Computed values

Ba2BiMgSe5 [No. 36]
functional: r2SCAN+rVV10
electric field gradient (EFG) Vzz at bismuth nuclei: -13.3 ×10²¹ V/m²
EFG asymmetry parameter η at the Bi site: 0.25
magnitude of e²qQ/h at the Bi site: 135 MHz
highest-frequency Bi NQR line: 22.4 MHz
electric field gradient (EFG) Vzz at magnesium nuclei: 1.84 ×10²¹ V/m²
EFG asymmetry parameter η at the Mg site: 0.01

Ca5Sb2P [No. 62]
functional: r2SCAN+rVV10
electric field gradient (EFG) Vzz at antimony nuclei: 3.62 ×10²¹ V/m²
EFG asymmetry parameter η at the Sb site: 0.91
magnitude of e²qQ/h at the Sb site: 47.5 MHz
highest-frequency Sb NQR line: 12.8 MHz
electric field gradient (EFG) Vzz at phosphorus nuclei: 2.32 ×10²¹ V/m²
EFG asymmetry parameter η at the P site: 0.23

La2Mn12GaGe11 [Cm]
functional: r²SCAN
mean atomic volume: 16.6 Å³/atom

Ca2AgTeO6 [No. 1]
functional: r²SCAN
elastic constant C11: 197 GPa
elastic constant C12: 97.9 GPa
elastic constant C13: 94.1 GPa
elastic constant C22: 155 GPa
elastic constant C23: 72.0 GPa
elastic constant C33: 130 GPa

CaIrPN [No. 129]
functional: r²SCAN
Fermi-level DOS projected onto Ca 3d orbitals (per eV per Ca atom): 0.098
Fermi-level DOS projected onto Ir 5d orbitals (per eV per Ir atom): 0.19
Fermi-level DOS projected onto P 3p orbitals (per eV per P atom): 0.12
Fermi-level DOS projected onto N 2p orbitals (per eV per N atom): 0.12

Ca3Au4Zn4 [Immm]
functional: r²SCAN
imaginary part of the interband dielectric function at 3 eV: 4.8
imaginary part of the interband dielectric function at 5 eV: 5.2

TiV5Pt2 [P-4m2]
functional: r²SCAN
mean Bader atomic volume of titanium: 9.8 Å3
mean Bader atomic volume of vanadium: 11.2 Å3
mean Bader atomic volume of platinum: 23.2 Å3

K3FeV2O8 [No. 164]
functional: r2SCAN+U
theoretical energy band gap: 2.37 eV

MgMnVF6 [No. 102]
functional: r2SCAN+U
conduction-band effective mass parallel to the ab plane: 0.57 m_e
me*[001]: 0.54 m_e

Y4Ni2Ge4Bi [No. 12]
functional: r²SCAN
shortest Ni–Ge bond length: 2.39 angstrom
shortest Y–Ge bond length: 2.93 angstrom
shortest Ge–Bi bond length: 3.05 angstrom

Zr3GaCN [No. 164]
functional: r²SCAN
plasma energy: 2.96 eV
Fermi velocity vF (rms): 3.78 ×10⁵ m/s
product of resistivity and mean free path: 22.8 ×10⁻¹⁶ Ω m²
plasma frequency along the direction where it is lowest: 1.86 eV
maximum Drude plasma frequency: 3.37 eV
ρ × λ (best axis): 17.7 ×10⁻¹⁶ Ω m²

BaPd2In2 [I4/mmm]
functional: r²SCAN
formation energy per atom: -0.66 eV per atom

Nb3Si2 [No. 127]
functional: r²SCAN
volume-normalised absorption cross-section of a small spherical particle in water over 400–700 nm: 13 μm²/μm³
volume-normalised absorption cross-section of a small spherical particle in water over 700–1350 nm: 4.7 μm²/μm³

Ca3Cu2Ge4 [C2/m]
functional: r²SCAN
bulk modulus K: 64 GPa

Co8Ir [No. 139]
functional: r²SCAN
volume-normalised absorption cross-section of a small spherical particle in water over 400–700 nm: 13 μm²/μm³
volume-normalised absorption cross-section of a small spherical particle in water over 700–1350 nm: 3.9 μm²/μm³

TlCoFe2Cl8 [No. 2]
functional: r2SCAN+U+rVV10
DOS at EF with SOC: 0.64 per eV per atom

TiRhAl [No. 194]
functional: r²SCAN
volume-normalised absorption cross-section of a small spherical particle in water over 400–700 nm: 16 μm²/μm³
volume-normalised absorption cross-section of a small spherical particle in water over 700–1350 nm: 4.8 μm²/μm³

C19H13IN2O2 [No. 4]
functional: r2SCAN+rVV10
average net Bader charge per C atom: 0.21 e
average net Bader charge per H atom: 0.07 e
average net Bader charge per O atom: -1.23 e
average net Bader charge per N atom: -1.29 e
average net Bader charge per I atom: 0.18 e

C22H28I2N4O2PtS2 [P-1]
functional: r2SCAN+rVV10
theoretical energy band gap: 2.43 eV

FrRhF4 [No. 15]
functional: r²SCAN
E_hull: 4 meV atom⁻¹
mass density: 6.54 g/cm³
formation energy E_f calculated with spin–orbit coupling (SOC): -2.231 eV per atom

Tl2PuGeTe4 [No. 10]
functional: HSE
theoretical energy band gap: 0.00 eV

Ca2La3Si3O13 [No. 176]
functional: r²SCAN
effective hole mass parallel to the ab plane: 18 m_e
hole effective mass along [001]: 2.5 m_e

Mg15Cu [No. 187]
functional: r²SCAN
mean atomic volume: 21.5 Å³/atom

Rb2CaNpTe4 [No. 10]
functional: r2SCAN+rVV10
magnetic moment per atom: 0.00 Bohr magnetons per atom

Ca4Bi2N [No. 139]
functional: r2SCAN+rVV10
width of the hyperbolic region: 0.00 eV
interband ε2 averaged over 800–2500 nm: 9.3

congolite (iron chlorine boracite)
functional: r2SCAN+U
TN: 8.6 K
magnetic transition temperature from mean-field theory (MFT): 11 K
Curie–Weiss temperature: -9.7 K
magnon energy bandwidth: 1.6 meV
highest magnon speed: 0.73 km/s
experimental value: Néel temperature = 11.5 K

MgNiGa4 [Cmcm]
functional: r²SCAN
electric field gradient (EFG) Vzz at magnesium nuclei: 1.75 ×10²¹ V/m²
EFG asymmetry parameter η at the Mg site: 0.38
magnitude of e²qQ/h at the Mg site: 8.42 MHz
highest-frequency Mg NQR line: 2.46 MHz
electric field gradient (EFG) Vzz at nickel nuclei: 0.94 ×10²¹ V/m²
EFG asymmetry parameter η at the Ni site: 0.06

SrAg2Al5 [Immm]
functional: r²SCAN
mean Bader atomic volume of strontium: 19.2 Å3
mean Bader atomic volume of silver: 30.2 Å3
mean Bader atomic volume of aluminum: 15.8 Å3

Ti4Sb2N [No. 139]
functional: r²SCAN
formation energy per atom: -0.91 eV per atom

Cd(BF4)I [No. 12]
functional: r2SCAN+rVV10
mean atomic volume: 18.5 Å³/atom

Sr2AcPaAs4 [P2/m]
functional: r2SCAN+rVV10
electron band mass: 0.54 m_e

LaCo2Ni [No. 160]
functional: r²SCAN
bulk modulus K: 87 GPa